SrNi₃O₄ (space group No. 123)
functional: r2SCAN meta-GGA
remark: doubtful
electron spin polarization in an energy window around E_F: -76.12 %

InGa₄AlAs₆ (space group No. 25), constrained to the InGa₄AlP₆ lattice
functional: HSE06 hybrid DFT
theoretical bandgap: 1.83 eV

LiZn2AlSe4 (space group I-4)
functional: HSE06 hybrid DFT
elastic constant C33: 74.14 GPa
elastic constant C44: 32.33 GPa
isotropic Poisson ratio (VRH): 0.294
longitudinal sound velocity v_l (polycrystalline): 4.423 km/s
v_t (polycrystal): 2.388 km/s
Debye temperature derived from elastic moduli: 279.2 K

Zr₂TiCo₃Cu₆ (space group No. 69), (001) in-plane biaxial strain of +0.8%
functional: HISS
theoretical bandgap: 0.00 eV

Ti2FePdSb2 (space group I-42d), at 10 GPa
functional: DD-RSH-CAM
theoretical lowest direct bandgap: 1.237 eV

SnInBiTe₄, 2D sheet, +3% uniaxial strain along the shortest lattice vector
functional: AM05
strain energy E_s: 3.053 meV per atom
uniaxial membrane stress (negative in compression): 1.476 N/m

Cu3VSe2Te2 (space group R3m)
functional: PBEsol0
theoretical bandgap: 2.08 eV

PbCdSn₂Se₄ (space group No. 66)
functional: HSE06 hybrid DFT
theoretical bandgap: 0.00 eV

Na₂PdF₃Cl (space group No. 38)
functional: DFT (PBEsol)
V/N: 15.5 Å³/atom

Hg₂BeTe₃ (space group No. 164)
functional: BEEF-vdW
lowest q = 0 optical phonon frequency ν_opt (minus sign if imaginary): -93.28 cm^-1

ordered In₀.₂₅Al₀.₇₅S (space group No. 186), (0001) in-plane biaxial strain of +2%
functional: r2SCAN+D3(BJ)
strain energy E_s: 7.311 meV per atom
mean biaxial stress (tension positive): 2.550 GPa

Co2Ni3Si10 (space group Immm), -1.2% biaxial strain in the (001) plane
functional: DFT (PBEsol)
density of states within about 0.4 eV of the Fermi energy: 0.171 states/eV per atom
strain energy E_s: 4.220 meV per atom
mean biaxial stress (tension positive): -4.377 GPa

Ca₂TaCo₄Si₃ (space group No. 115)
functional: DFT (PBEsol)
lowest q = 0 optical phonon frequency ν_opt (minus sign if imaginary): 80.96 cm^-1

LiLa₂AuO₂Se₂ (space group No. 115)
functional: RS-DDH
theoretical lowest direct bandgap: 2.252 eV

SrBiPO₆ (space group No. 149)
functional: LMBJ
m_e*: 0.76 m0

TaSn₂PtS₈ (space group No. 10), (001) in-plane biaxial strain of -1%
functional: rev-vdW-DF2
strain energy E_s: 2.100 meV per atom
mean biaxial stress (tension positive): -1.579 GPa

Zr₂TaSb (space group No. 123)
functional: HSE06 hybrid DFT
remark: doubtful: it includes the strain energy of another functional's geometry
E_form: -0.43 eV per atom

Ta₂MoPd₉ (space group No. 123)
functional: r2SCAN meta-GGA
V/N: 15.4 Å³/atom

Hf₃RuRh₂ (space group No. 123)
functional: PBEsol+DMFT
largest persistent d-electron local moment in the paramagnet: 0.102 μB
max. d-shell μ_inst: 1.464 μB
m*/m_band: 1.075

K₂AgCuTe₂ (space group No. 187)
functional: DFT (PBEsol)
remark: without LO-TO splitting
maximum zone-center phonon frequency (no LO-TO splitting): 180 cm^-1

B₂NP (space group No. 51)
functional: HSE06+D3(BJ)
theoretical bandgap: 0.73 eV

Al7P3AsSb3 (space group Imm2)
functional: OFR2
density of states within about 0.4 eV of the Fermi energy: 0.344 states/eV per atom

ordered Hf₀.₅Ti₀.₅S₂ (space group No. 12)
functional: HSE06+D3(BJ)
theoretical bandgap: 1.13 eV

SrPtCu4 (space group P-6m2)
functional: DFT-LDA
remark: doubtful: it includes the strain energy of another functional's geometry
E_form: -0.22 eV per atom